{"compound": "CoMn5", "space_group": "Amm2", "method": "WC", "DOS within ~0.2 eV of EF [states/eV per atom]": 1.247}
{"compound": "P", "space_group": "R-3m", "system": "started as C2/m", "method": "PBEsol+D3(BJ)", "DOS within ~0.2 eV of EF [states/eV per atom]": 0.146}
{"compound": "WMo5N3", "space_group": "P3m1", "system": "+2% biaxial strain in the (0001) plane", "method": "r²SCAN", "DOS within ~0.2 eV of EF [states/eV per atom]": 0.582, "elastic strain energy [meV atom⁻¹]": 16.42, "mean in-plane stress (negative in compression) [GPa]": 10.38}
{"compound": "AlPtRu", "space_group": "Cmcm", "method": "r2SCAN+rVV10", "DOS within ~0.2 eV of EF [states/eV per atom]": 0.807}
{"compound": "PbTaY", "space_group": "P4/nmm", "system": "cell parameters taken from YTaGe", "method": "LDA (VWN)", "DOS within ~0.2 eV of EF [states/eV per atom]": 0.869}
{"compound": "CoMn2Si", "space_group": "F-43m", "method": "PBEsol+SOC", "remark": "doubtful", "DOS within ~0.2 eV of EF [states/eV per atom]": 0.820, "largest local spin magnetic moment μ_spin [μ_B]": 2.907, "maximum absolute local orbital moment [μ_B]": 0.038}
{"compound": "B4C4La", "space_group": "P-6m2", "system": "-1.2% isotropic strain within the (0001) plane", "method": "MS1", "DOS within ~0.2 eV of EF [states/eV per atom]": 0.403, "elastic strain energy [meV atom⁻¹]": 6.812, "mean in-plane stress (negative in compression) [GPa]": -6.995}
{"compound": "rock-salt ZnS", "space_group": "Fm-3m", "method": "PBEsol", "DOS within ~0.2 eV of EF [states/eV per atom]": 0.238, "avg. Fermi velocity vF [10⁵ m/s]": 3.661, "shear modulus (VRH average) [GPa]": 51.67, "E_Hill [GPa]": 132.5, "elastic stiffness c11 [GPa]": 165.3, "elastic stiffness c12 [GPa]": 69.38, "lab value": "ZnS (F-43m): Young's modulus 74.5 GPa (Cleartran); ZnS (sphalerite, F-43m): shear modulus 32.3 GPa (isotropic polycrystalline average)"}
{"compound": "AlNi3Si2", "space_group": "P4/mmm", "system": "external pressure of 2.5 GPa", "method": "PBEsol", "DOS within ~0.2 eV of EF [states/eV per atom]": 0.256}
{"compound": "Ag2CdPbO4", "space_group": "P2/m", "method": "WC", "DOS within ~0.2 eV of EF [states/eV per atom]": 0.234}
{"compound": "As2GePb", "space_group": "Fdd2", "method": "N12", "remark": "doubtful: it relaxed to a cell whose proportions differ from the given one's by over 8%", "DOS within ~0.2 eV of EF [states/eV per atom]": 0.125}
{"compound": "AlMg3Pt4", "space_group": "I4/mmm", "method": "HSE06", "DOS within ~0.2 eV of EF [states/eV per atom]": 0.182}